Computed values

Q: What does PBE0-D3(BJ)/SMD//B3LYP-D4 with no outer waters give for the aqueous equilibrium [Ag(H2O)5]⁺ + NH2OH ⇌ [Ag(NH2OH)(H2O)3]⁺ + 2 H2O (ligand, in any protonation state: hydroxylamine) (remark: the same calculation in ωB97M-V/SMD missed its lab check; the method's mean absolute error on like measurements is 8.8 log units; a structure keeps a stray imaginary mode)?
A: The log K for binding at 25 °C is 6.2.

Task: estimate the LC-ωPBE-D3(BJ)/SMD//B3LYP-D4 with no outer waters result for the addition of NH$_3$ to [Sn(H$_2$O)$_5$]²⁺ to form [Sn(NH$_3$)(H$_2$O)$_5$]²⁺ in aqueous solution (remark: the same calculation in ωB97M-V/SMD missed its lab check; the method's mean absolute error on like measurements is 8.8 log units).
Answer: log K for binding at 25 °C 5.6

Q: What does LC-ωPBE-D3(BJ)/SMD//B3LYP-D4 with no outer waters give for the aqueous ligand exchange [FeCl(H$_2$O)$_5$]²⁺ + Cl⁻ → [FeCl$_2$(H$_2$O)$_4$]⁺ + H$_2$O (remark: the same calculation in ωB97M-V/SMD missed its lab check; the method's mean absolute error on like measurements is 8.8 log units)?
A: The log K for binding at 25 °C is 12.1.

Task: estimate the r²SCAN-D4/SMD//B3LYP-D4 with no outer waters result for the reaction between neutral C$_6$H$_5$N$_3$ and the [Ag(H$_2$O)$_5$]⁺ cation in water that yields [Ag(C$_6$H$_5$N$_3$)(H$_2$O)$_3$]⁺ and releases 2 H$_2$O (ligand, in any protonation state: benzotriazole) (remark: the same calculation in ωB97M-V/SMD missed its lab check; the method's mean absolute error on like measurements is 8.8 log units; a structure keeps a stray imaginary mode).
Answer: log K for binding at 25 °C 0.1